{"formula": "Bi2MgF12", "sg": "P-1, no. 2", "xc": "r2SCAN+rVV10", "modulus of rigidity [GPa]": 19.8, "Young's modulus [GPa]": 48.0, "Poisson's ratio": 0.21, "volumetric mass density [g/cm³]": 5.61, "B [GPa]": 27.0, "A^U": 0.63}